Calculated properties

Compound, Symmetry, Functional, Result, lab value
AlScIn2N4, I-4m2, DFT (r2SCAN), calculated density 6.518 g/cc; average nearest-neighbour interatomic distance 2.145 angstrom; a-axis lattice constant 4.520 angstrom; lattice parameter c 8.919 angstrom; mean bond length between the Al site and its 6 nearest neighbours 2.177 angstrom, -
LiF (lithium fluoride), -, DFT (PBEsol), calculated density 2.686 g/cc; average nearest-neighbour interatomic distance 2.001 angstrom; a-axis lattice constant 4.003 angstrom; mean bond length between the F site and its 6 nearest neighbours 2.001 angstrom, "density = 2.638 g/cm³ (single crystal, 298 K), a = 4.027 Å (single crystal, from 2d spacing of (200) planes)"
MgS (magnesium monosulfide), P6_3mc, DFT (PBEsol), calculated density 2.078 g/cc; average nearest-neighbour interatomic distance 2.444 angstrom; a-axis lattice constant 4.008 angstrom; lattice parameter c 12.96 angstrom; mean bond length between the Mg site and its 4 nearest neighbours 2.446 angstrom, MgS (Fm-3m): density = 2.68 g/cm³ (pycnometry)
B32 LiGa, -, DFT (PBEsol), calculated density 4.370 g/cc; average nearest-neighbour interatomic distance 2.665 angstrom; a-axis lattice constant 6.154 angstrom; mean bond length between the Ga site and its 8 nearest neighbours 2.665 angstrom, a = 6.21 Å (NaTl type)